Calculated properties

YSbS3, sheet | DFT-PBEsol | average nearest-neighbor distance: 2.601 Å | z_max − z_min of the atomic positions: 6.764 Å | length of lattice vector a: 3.739 Å | cell length b: 14.56 Å | average of the 3 shortest interatomic distances from the Y site: 2.603 Å
TaWN2 (tantalum tungsten nitride) (space group #25), (010)-plane biaxial strain: +3%, cell clamped out of plane | DFT-PBE | average nearest-neighbor distance: 2.255 Å | minimum first-shell distance around Ta: 2.260 Å | longest Ta bond length in the first coordination shell: 2.284 Å
BiSbSeTe2 (space group #8), (001)-plane biaxial strain: +4.5%, cell clamped out of plane | r2SCAN+D3(BJ) | average nearest-neighbor distance: 2.988 Å | minimum first-shell distance around Te: 2.974 Å | longest Te bond length in the first coordination shell: 3.247 Å
AgCl (silver chloride), nanosheet | DFT-PBEsol | average nearest-neighbor distance: 2.614 Å | z_max − z_min of the atomic positions: 3.148 Å | length of lattice vector a: 4.173 Å | average of the 4 shortest interatomic distances from the Cl site: 2.614 Å
Ag3Cu3Sn2 (space group Pm), +1.5% uniaxial strain along [010], other dimensions held | DFT (LDA) | average nearest-neighbor distance: 2.718 Å | minimum first-shell distance around Sn: 2.707 Å | longest Sn bond length in the first coordination shell: 3.001 Å
GeSi2 (space group #156), -3% axial strain along [0001] at fixed cross-section | DFT-PBEsol | average nearest-neighbor distance: 2.344 Å | minimum first-shell distance around Ge: 2.359 Å | longest Ge bond length in the first coordination shell: 2.379 Å
LaBiAl2O6 (lanthanum bismuth aluminum oxide) (space group #164), with the lattice vectors of LaYAl2O6 | DFT-PBEsol | average nearest-neighbor distance: 1.931 Å | average of the 6 shortest interatomic distances from the Bi site: 2.322 Å
Pb5Ge3O8 (space group #8), (010)-plane biaxial strain: -3%, cell clamped out of plane | rev-vdW-DF2 | average nearest-neighbor distance: 2.110 Å | minimum first-shell distance around Ge: 1.896 Å | longest Ge bond length in the first coordination shell: 1.976 Å
Ga3NAs2 (space group #156), with the lattice vectors of Ga3NSb2 | DFT-PBEsol | average nearest-neighbor distance: 2.308 Å | average of the 4 shortest interatomic distances from the As site: 2.544 Å
L10 NiCu, +1% axial strain along [110] at fixed cross-section | DFT (LDA) | average nearest-neighbor distance: 2.452 Å | minimum first-shell distance around Ni: 2.452 Å | longest Ni bond length in the first coordination shell: 2.472 Å
Ta2Nb2AsP3 (space group #5), -3% axial strain along [010] at fixed cross-section | DFT-PBEsol | average nearest-neighbor distance: 2.499 Å | minimum first-shell distance around P: 2.480 Å | longest P bond length in the first coordination shell: 2.536 Å
Rb2S3 (rubidium sulfide) (space group #36), with the lattice vectors of K2S3 | DFT (r2SCAN) | average nearest-neighbor distance: 2.533 Å | mean radius of the first coordination shell around the rubidium site: 3.365 Å
SbInSe2Te, nanosheet, biaxial in-plane strain ε = +0.5% | DFT-PBEsol | average nearest-neighbor distance: 2.840 Å | z_max − z_min of the atomic positions: 6.579 Å | minimum first-shell distance around Sb: 2.797 Å | longest Sb bond length in the first coordination shell: 2.982 Å
hcp Au (space group #194), (11-20)-plane biaxial strain: +1%, cell clamped out of plane | DFT-PBE | average nearest-neighbor distance: 2.921 Å | minimum first-shell distance around Au: 2.921 Å | longest Au bond length in the first coordination shell: 2.991 Å
Mg3Y2P4 (magnesium yttrium phosphide) (space group #215), with the lattice vectors of Mg3Y2As4 | DFT (r2SCAN) | average nearest-neighbor distance: 2.714 Å | average of the 5 shortest interatomic distances from the P site: 2.748 Å
Hg4SSeTe2 (space group #123), with the lattice vectors of Cd4SSeTe2 | DFT-PBE | average nearest-neighbor distance: 2.897 Å | average of the 6 shortest interatomic distances from the Hg site: 2.950 Å